First-principles data

PET-OMat-S (machine-learned potential) run on CoNi2Sn in P4/mmm, tetragonal finished: bulk modulus = 159 GPa
DFT (LDA) run on SnTe2 in I4/mcm finished: bulk modulus = 49 GPa
PET-MAD-S 1.6+D3(BJ) (machine-learned potential) run on CaMgP4Pb2 in I-4, tetragonal finished: bulk modulus = 51 GPa
PET-OMat-S (machine-learned potential) run on CuNi2Rh3 in P3m1, trigonal finished: bulk modulus = 202 GPa
SevenNet-0 (machine-learned potential) run on Rb2NaCoH6 in P-3m1 finished: bulk modulus = 11 GPa
PET-OMat-S (machine-learned potential) run on PtPbH6 in R-3m finished: bulk modulus = 38 GPa
DFT-r2SCAN run on AsY2 in P4/nmm, tetragonal finished: bulk modulus = 73 GPa
PET-MAD-S 1.6 (machine-learned potential) run on Ag9Zn in Pmmm, orthorhombic finished: bulk modulus = 84 GPa
DFT-PBEsol run on GaMg3N3 in P6_3/mmc, hexagonal finished: bulk modulus = 97 GPa
DFT-r2SCAN run on Ag2AlTi3 in P4/mmm, tetragonal finished: bulk modulus = 121 GPa
DFT-HSE06 run on Co2Ge3Hf3Mo in Amm2, orthorhombic finished: bulk modulus = 183 GPa
PET-OMat-S (machine-learned potential) run on ordered GaSb0.25As0.75 in P6_3mc, hexagonal finished: bulk modulus = 51 GPa
DFT-HSE06 run on Al3NiPtRh in P4mm, tetragonal finished: bulk modulus = 195 GPa
DFT-PBEsol run on AmAs in R-3m, rhombohedral (remark: not the ground state) finished: bulk modulus = 68 GPa
DFT-PBEsol run on BaPt4Y in F-43m, cubic finished: bulk modulus = 159 GPa
MACE-MPA-0 (machine-learned potential) run on TiFe2In in P4/mmm finished: bulk modulus = 128 GPa